{"compound": "α-quartz SiO2", "space_group": "P3221", "system": "P on Si's site next to interstitial H, charge +1, spin 1/2, about C1 symmetry, nucleus: O with 1 P at 1.55 Å and 1 Si at 1.68 Å, 1.55 Å from the atom with the most spin", "method": "r2SCAN on HSE06 geometries", "remark": "this charge is never the stable one", "nuclear quadrupole coupling constant of ¹⁷O [MHz]": -6.38, "∫(ρ↑ − ρ↓) dV over the atom's Voronoi cell [electrons]": 0.104}
{"compound": "o-HfO2", "space_group": "Pca2_1", "system": "O vacancy, charge +1, spin 1/2, on the O site with 3 Hf at a mean 2.10 Å, about C1 symmetry, nucleus: O with 4 Hf at 2.09 to 2.34 Å, 4.49 Å from the atom with the most spin", "method": "r2SCAN on HSE06 geometries", "remark": "the electron may be partly the host's own; the sign means little, as η is near 1", "nuclear quadrupole coupling constant of ¹⁷O [MHz]": 1.01}